First-principles data

MgCu2SiS3Se (Cm), Cl incorporated on the S sublattice (site 1 of 2), site fraction 1/15 by r2SCAN+D4 (remark: doubtful: it includes the strain energy of another functional's geometry) → substitution energy 1.31 eV
Sr2PdIn2Sn4 intermetallic (I4/mmm), Ba incorporated on the Sr sublattice, site fraction 1/8 by DFT (r2SCAN) → substitution energy -0.24 eV
Ga5NPAs3 (Imm2), S incorporated on the N sublattice, site fraction 1/5 by MACE-MPA-0+D3(BJ) (machine-learned potential) → substitution energy -2.18 eV
Cu2HgGeSe2Te2 (C2), I incorporated on the Te sublattice, site fraction 1/8 by BEEF-vdW (remark: doubtful: it includes the strain energy of another functional's geometry) → substitution energy 0.11 eV
hafnium zirconium tin selenide HfZrSnSe6, Ta incorporated on the Zr sublattice in a sheet, site fraction 1/4 by DFT-PBEsol → substitution energy 1.56 eV
Mg9Si5 (P63/m), Co substituting for Mg (4-fold site), 1 in 18 by DFT-PBEsol → substitution energy 0.62 eV
hafnium germanide Hf3Ge2 (P4/mbm), Au incorporated on the Ge sublattice, site fraction 1/12 by PET-OMat-S (machine-learned potential) → substitution energy 1.06 eV
ordered Zr0.25Ti0.75Au (P4mm), Hf incorporated on the Zr sublattice, site fraction 1/4 by r2SCAN+SOC → substitution energy -0.03 eV
calcium titanium oxide CaTi2O4 (Cmcm), Sc incorporated on the Ca sublattice, site fraction 1/6 by DFT-PBEsol → substitution energy 0.41 eV
cubic perovskite SrFeO3 (Pm-3m), Sn substituting for Fe, 1 in 7 by r2SCAN+rVV10 (remark: doubtful: it includes the strain energy of another functional's geometry) → substitution energy -0.37 eV
In3Al3PAs5 (Pm), Te incorporated on the As sublattice (site 3 of 5), site fraction 1/10 by GAM (remark: doubtful: it includes the strain energy of another functional's geometry) → substitution energy 0.81 eV
potassium sodium niobium oxide KNaNb2O6 (Pm), Cl incorporated on the O sublattice (site 1 of 6), site fraction 1/24 by SevenNet-0 (machine-learned potential) → substitution energy 1.65 eV
rubidium magnesium hydride Rb3MgH5 (I4/mcm), Bi incorporated on the Mg sublattice, site fraction 1/4 by hybrid DFT (HSE06) (remark: doubtful: it includes the strain energy of another functional's geometry) → substitution energy 2.91 eV
Sr2MnTe2F2 (P-4m2), Cu incorporated on the Mn sublattice, site fraction 1/4 by DFT (r2SCAN) → substitution energy 1.55 eV
beta-NiMn, Li incorporated on the Mn sublattice, site fraction 1/16 by DFT (r2SCAN) → substitution energy 0.43 eV
tantalum silicide Ta2Si (I4/mcm), Be incorporated on the Si sublattice, site fraction 1/8 by r2SCAN+SOC (remark: doubtful: it includes the strain energy of another functional's geometry) → substitution energy 0.66 eV